1. antipolar orthorhombic Pbca Hf0.5Zr0.5O2 with cation fractions of 12.5% yttrium and 12.5% tantalum, relaxed lattice parameters and positions (zero stress), one Hf12Zr12Y4Ta4O64 SQS, no configurational averaging: DFT (r2SCAN) (remark: not checked against measurements) smallest pseudocubic lattice constant 5.044 Å, pseudocubic lattice parameter b_pc, with a_pc ≤ b_pc ≤ c_pc 5.102 Å, long-axis lattice parameter of the pseudocubic cell 5.256 Å
2. La-doped m-Hf0.5Zr0.5O2 (P21/c), 12.5 cat% La, with 3.12% compensating O vacancies, in-plane cell vectors of the polar phase's (001) plane scaled by +2% biaxial strain, own orientation of lowest energy, one special quasi-random Hf14Zr14La4O62 cell: DFT (PBEsol) (remark: not checked against measurements) smallest pseudocubic lattice constant 5.199 Å, pseudocubic lattice parameter b_pc, with a_pc ≤ b_pc ≤ c_pc 5.208 Å, long-axis lattice parameter of the pseudocubic cell 5.384 Å
3. t-phase (P42/nmc) ZrO2 with La and Si dopants on 6.25% and 3.12% of the cation sites and compensating vacancies on 1.56% of the O sublattice, relaxed lattice parameters and positions (zero stress), one Zr29La2SiO63 SQS, no configurational averaging: DFT (r2SCAN) (remark: not checked against measurements) smallest pseudocubic lattice constant 5.130 Å, pseudocubic lattice parameter b_pc, with a_pc ≤ b_pc ≤ c_pc 5.130 Å, long-axis lattice parameter of the pseudocubic cell 5.218 Å
4. Y,Ce-codoped m-HfO2 (P21/c), 6.25% Y and 3.12% Ce per cation site, compensating V_O on 1.56% of O sites, relaxed lattice parameters and positions (zero stress), one Hf29Y2CeO63 SQS, no configurational averaging: r²SCAN+rVV10 smallest pseudocubic lattice constant 5.121 Å, pseudocubic lattice parameter b_pc, with a_pc ≤ b_pc ≤ c_pc 5.204 Å, long-axis lattice parameter of the pseudocubic cell 5.279 Å
5. P42/nmc tetragonal Hf0.5Zr0.5O2, La on 6.25% of cation sites, compensating O vacancies on 1.56% of O sites, in-plane cell vectors of the polar phase's (111) plane scaled by +1% biaxial strain, own orientation of lowest energy, one special quasi-random Hf15Zr15La2O63 cell: DFT (r2SCAN) (remark: not checked against measurements; the tetragonal cell is distorted, and is tetragonal only on average) smallest pseudocubic lattice constant 5.127 Å, pseudocubic lattice parameter b_pc, with a_pc ≤ b_pc ≤ c_pc 5.150 Å, long-axis lattice parameter of the pseudocubic cell 5.255 Å
6. centrosymmetric orthorhombic Hf0.5Zr0.5O2 (Pbcn), in-plane cell vectors of the polar phase's (001) plane scaled by 0% biaxial strain, own orientation of lowest energy, one special quasi-random Hf16Zr16O64 cell: DFT (PBEsol) (remark: not checked against measurements) smallest pseudocubic lattice constant 5.034 Å, pseudocubic lattice parameter b_pc, with a_pc ≤ b_pc ≤ c_pc 5.242 Å, long-axis lattice parameter of the pseudocubic cell 5.615 Å
7. Sn-substituted ZrO2 (monoclinic, P21/c) with a Sn cation fraction of 6.25%, relaxed lattice parameters and positions (zero stress), one Zr30Sn2O64 SQS, no configurational averaging: r²SCAN+rVV10 (remark: not checked against measurements) smallest pseudocubic lattice constant 5.127 Å, pseudocubic lattice parameter b_pc, with a_pc ≤ b_pc ≤ c_pc 5.220 Å, long-axis lattice parameter of the pseudocubic cell 5.299 Å
8. P42/nmc-phase ZrO2 (tetragonal), +1% biaxial strain relative to the polar phase's (011) plane, lowest-energy orientation for this phase: DFT (PBEsol) (remark: not checked against measurements) smallest pseudocubic lattice constant 5.067 Å, pseudocubic lattice parameter b_pc, with a_pc ≤ b_pc ≤ c_pc 5.067 Å, long-axis lattice parameter of the pseudocubic cell 5.309 Å
9. Ce-substituted Hf0.5Zr0.5O2 (monoclinic, P21/c) with a Ce cation fraction of 6.25%, relaxed lattice parameters and positions (zero stress), one Hf15Zr15Ce2O64 SQS, no configurational averaging: DFT (PBEsol) smallest pseudocubic lattice constant 5.142 Å, pseudocubic lattice parameter b_pc, with a_pc ≤ b_pc ≤ c_pc 5.213 Å, long-axis lattice parameter of the pseudocubic cell 5.309 Å
10. P42/nmc tetragonal HfO2, Cr on 18.8% of cation sites, compensating O vacancies on 4.69% of O sites, relaxed lattice parameters and positions (zero stress), one Hf26Cr6O61 SQS, no configurational averaging: DFT (PBEsol) (remark: not checked against measurements; the tetragonal cell is distorted, and is tetragonal only on average) smallest pseudocubic lattice constant 5.011 Å, pseudocubic lattice parameter b_pc, with a_pc ≤ b_pc ≤ c_pc 5.023 Å, long-axis lattice parameter of the pseudocubic cell 5.087 Å
11. Ni-doped antipolar orthorhombic Pbca HfO2 with 3.12% Ni on the cation sites and 1.56% charge-compensating O vacancies on the O sites, relaxed lattice parameters and positions (zero stress), one Hf31NiO63 SQS, no configurational averaging: DFT (PBEsol) (remark: not checked against measurements) smallest pseudocubic lattice constant 4.987 Å, pseudocubic lattice parameter b_pc, with a_pc ≤ b_pc ≤ c_pc 5.058 Å, long-axis lattice parameter of the pseudocubic cell 5.213 Å
12. Y-doped m-ZrO2 (P21/c), 18.8 cat% Y, with 4.69% compensating O vacancies, relaxed lattice parameters and positions (zero stress), one Zr26Y6O61 SQS, no configurational averaging: DFT (r2SCAN) smallest pseudocubic lattice constant 5.222 Å, pseudocubic lattice parameter b_pc, with a_pc ≤ b_pc ≤ c_pc 5.244 Å, long-axis lattice parameter of the pseudocubic cell 5.364 Å
13. P42/nmc tetragonal ZrO2, Sr on 6.25% of cation sites, compensating O vacancies on 3.12% of O sites, relaxed lattice parameters and positions (zero stress), one Zr30Sr2O62 SQS, no configurational averaging: r²SCAN+rVV10 (remark: not checked against measurements) smallest pseudocubic lattice constant 5.111 Å, pseudocubic lattice parameter b_pc, with a_pc ≤ b_pc ≤ c_pc 5.127 Å, long-axis lattice parameter of the pseudocubic cell 5.178 Å
14. non-polar orthorhombic (Pbcn) Hf0.5Zr0.5O2 with Sc on 3.12% of the cation sites and Ta on 3.12% of the cation sites, stress-free, one quasi-random Hf15Zr15ScTaO64 cell: r²SCAN+rVV10 (remark: not checked against measurements) smallest pseudocubic lattice constant 4.941 Å, pseudocubic lattice parameter b_pc, with a_pc ≤ b_pc ≤ c_pc 5.200 Å, long-axis lattice parameter of the pseudocubic cell 5.689 Å
15. non-polar orthorhombic (Pbcn) HfO2 with Ce on 3.12% of the cation sites, stress-free, one quasi-random Hf31CeO64 cell: DFT (r2SCAN) smallest pseudocubic lattice constant 4.923 Å, pseudocubic lattice parameter b_pc, with a_pc ≤ b_pc ≤ c_pc 5.232 Å, long-axis lattice parameter of the pseudocubic cell 5.741 Å
16. Ca-doped m-Hf0.5Zr0.5O2 (P21/c), 3.12 cat% Ca, with 1.56% compensating O vacancies, in-plane cell vectors of the polar phase's (001) plane scaled by -2% biaxial strain, own orientation of lowest energy, one special quasi-random Zr16Hf15CaO63 cell: r²SCAN+rVV10 (remark: not checked against measurements) smallest pseudocubic lattice constant 4.944 Å, pseudocubic lattice parameter b_pc, with a_pc ≤ b_pc ≤ c_pc 5.148 Å, long-axis lattice parameter of the pseudocubic cell 5.363 Å
17. monoclinic (P21/c) HfO2 with Al on 3.12% of the cation sites and V on 3.12% of the cation sites, stress-free, one quasi-random Hf30AlVO64 cell: DFT (PBEsol) (remark: not checked against measurements) smallest pseudocubic lattice constant 5.080 Å, pseudocubic lattice parameter b_pc, with a_pc ≤ b_pc ≤ c_pc 5.139 Å, long-axis lattice parameter of the pseudocubic cell 5.276 Å
18. HfO2 in the monoclinic P21/c structure, Sc content 6.25% of cation sites, oxygen-vacancy content 1.56% compensating and 3.12% uncompensated, per oxygen site, relaxed lattice parameters and positions (zero stress), one Hf30Sc2O61 SQS, no configurational averaging: DFT (r2SCAN) (remark: not checked against measurements) smallest pseudocubic lattice constant 5.114 Å, pseudocubic lattice parameter b_pc, with a_pc ≤ b_pc ≤ c_pc 5.172 Å, long-axis lattice parameter of the pseudocubic cell 5.277 Å
19. barium and tantalum co-doped ZrO2, monoclinic P21/c polymorph, 3.12% and 6.25% of cation sites respectively, relaxed lattice parameters and positions (zero stress), one Zr29Ta2BaO64 SQS, no configurational averaging: DFT (PBEsol) (remark: not checked against measurements) smallest pseudocubic lattice constant 5.140 Å, pseudocubic lattice parameter b_pc, with a_pc ≤ b_pc ≤ c_pc 5.227 Å, long-axis lattice parameter of the pseudocubic cell 5.291 Å
20. monoclinic (P21/c) HfO2 with Al on 12.5% of the cation sites and compensating vacancies on 3.12% of the O sites, clamped to the polar phase's (111) plane at 0% biaxial strain, in its own lowest orientation, one quasi-random Hf28Al4O62 cell: r²SCAN+rVV10 (remark: not checked against measurements) smallest pseudocubic lattice constant 5.035 Å, pseudocubic lattice parameter b_pc, with a_pc ≤ b_pc ≤ c_pc 5.112 Å, long-axis lattice parameter of the pseudocubic cell 5.361 Å
21. Si-doped t-HfO2 (P42/nmc) at 12.5% of cation sites, with dopants filling successive neighbouring cation planes perpendicular to the polar-phase b axis, no external stress, supercell composition Hf28Si4O64: DFT (PBEsol) (remark: not checked against measurements) smallest pseudocubic lattice constant 4.962 Å, pseudocubic lattice parameter b_pc, with a_pc ≤ b_pc ≤ c_pc 5.052 Å, long-axis lattice parameter of the pseudocubic cell 5.096 Å
22. t-phase (P42/nmc) HfO2 with Gd and Sc dopants on 3.12% and 3.12% of the cation sites and compensating vacancies on 1.56% of the O sublattice, relaxed lattice parameters and positions (zero stress), one Hf30GdScO63 SQS, no configurational averaging: DFT (LDA) (remark: not checked against measurements; the tetragonal cell is distorted, and is tetragonal only on average) smallest pseudocubic lattice constant 5.015 Å, pseudocubic lattice parameter b_pc, with a_pc ≤ b_pc ≤ c_pc 5.042 Å, long-axis lattice parameter of the pseudocubic cell 5.103 Å
23. tetragonal (P42/nmc) ZrO2 with La on 3.12% of the cation sites and F on 1.56% of the anion sites, stress-free, one quasi-random Zr31LaO63F cell: hybrid DFT (HSE06) (remark: not checked against measurements) smallest pseudocubic lattice constant 5.097 Å, pseudocubic lattice parameter b_pc, with a_pc ≤ b_pc ≤ c_pc 5.099 Å, long-axis lattice parameter of the pseudocubic cell 5.226 Å
24. P42/nmc tetragonal Hf0.5Zr0.5O2, Al on 6.25% of cation sites, compensating O vacancies on 1.56% of O sites, in-plane cell vectors of the polar phase's (111) plane scaled by -2% biaxial strain, own orientation of lowest energy, one special quasi-random Hf15Zr15Al2O63 cell: r²SCAN+rVV10 (remark: not checked against measurements; the tetragonal cell is distorted, and is tetragonal only on average) smallest pseudocubic lattice constant 5.063 Å, pseudocubic lattice parameter b_pc, with a_pc ≤ b_pc ≤ c_pc 5.080 Å, long-axis lattice parameter of the pseudocubic cell 5.204 Å
25. monoclinic (P21/c) HfO2 with Bi on 6.25% of the cation sites and compensating vacancies on 1.56% of the O sites, stress-free, one quasi-random Hf30Bi2O63 cell: hybrid DFT (HSE06) (remark: not checked against measurements) smallest pseudocubic lattice constant 5.146 Å, pseudocubic lattice parameter b_pc, with a_pc ≤ b_pc ≤ c_pc 5.211 Å, long-axis lattice parameter of the pseudocubic cell 5.321 Å
26. tetragonal (P42/nmc) Hf0.5Zr0.5O2 with Al on 6.25% of the cation sites, Ce on 3.12% of the cation sites and compensating vacancies on 1.56% of the O sites, stress-free, one quasi-random Zr15Hf14Al2CeO63 cell: DFT (r2SCAN) (remark: not checked against measurements; the tetragonal cell is distorted, and is tetragonal only on average) smallest pseudocubic lattice constant 5.077 Å, pseudocubic lattice parameter b_pc, with a_pc ≤ b_pc ≤ c_pc 5.094 Å, long-axis lattice parameter of the pseudocubic cell 5.225 Å
27. P42/nmc tetragonal HfO2, Ni on 6.25% of cation sites, compensating O vacancies on 3.12% of O sites, relaxed lattice parameters and positions (zero stress), one Hf30Ni2O62 SQS, no configurational averaging: DFT (LDA) (remark: not checked against measurements; the tetragonal cell is distorted, and is tetragonal only on average) smallest pseudocubic lattice constant 5.002 Å, pseudocubic lattice parameter b_pc, with a_pc ≤ b_pc ≤ c_pc 5.014 Å, long-axis lattice parameter of the pseudocubic cell 5.070 Å
28. antipolar orthorhombic (Pbca) HfO2 with Ba on 3.12% of the cation sites and compensating vacancies on 1.56% of the O sites, clamped to the polar phase's (001) plane at -1% biaxial strain, in its own lowest orientation, one quasi-random Hf31BaO63 cell: DFT (r2SCAN) (remark: not checked against measurements) smallest pseudocubic lattice constant 4.983 Å, pseudocubic lattice parameter b_pc, with a_pc ≤ b_pc ≤ c_pc 5.119 Å, long-axis lattice parameter of the pseudocubic cell 5.216 Å
29. Al-doped m-HfO2 (P21/c), 6.25 cat% Al, with 1.56% compensating O vacancies, in-plane cell vectors of the polar phase's (111) plane scaled by +1% biaxial strain, own orientation of lowest energy, one special quasi-random Hf30Al2O63 cell: DFT (r2SCAN) (remark: not checked against measurements; the monoclinic phase is strongly distorted) smallest pseudocubic lattice constant 5.039 Å, pseudocubic lattice parameter b_pc, with a_pc ≤ b_pc ≤ c_pc 5.173 Å, long-axis lattice parameter of the pseudocubic cell 5.431 Å
30. monoclinic (P21/c) Hf0.5Zr0.5O2 with Ca on 6.25% of the cation sites and Nb on 12.5% of the cation sites, stress-free, one quasi-random Hf13Zr13Nb4Ca2O64 cell: DFT (PBEsol) (remark: not checked against measurements) smallest pseudocubic lattice constant 5.110 Å, pseudocubic lattice parameter b_pc, with a_pc ≤ b_pc ≤ c_pc 5.193 Å, long-axis lattice parameter of the pseudocubic cell 5.274 Å
31. t-phase (P42/nmc) Hf0.5Zr0.5O2 with Gd and Ge dopants on 12.5% and 6.25% of the cation sites and compensating vacancies on 3.12% of the O sublattice, relaxed lattice parameters and positions (zero stress), one Hf13Zr13Gd4Ge2O62 SQS, no configurational averaging: DFT (LDA) (remark: not checked against measurements) smallest pseudocubic lattice constant 5.046 Å, pseudocubic lattice parameter b_pc, with a_pc ≤ b_pc ≤ c_pc 5.082 Å, long-axis lattice parameter of the pseudocubic cell 5.092 Å
32. Ga,Ta:HfO2, orthorhombic Pbcn, 12.5% Ga + 12.5% Ta on cation sites, relaxed lattice parameters and positions (zero stress), one Hf24Ga4Ta4O64 SQS, no configurational averaging: DFT (LDA) (remark: not checked against measurements) smallest pseudocubic lattice constant 4.828 Å, pseudocubic lattice parameter b_pc, with a_pc ≤ b_pc ≤ c_pc 5.082 Å, long-axis lattice parameter of the pseudocubic cell 5.600 Å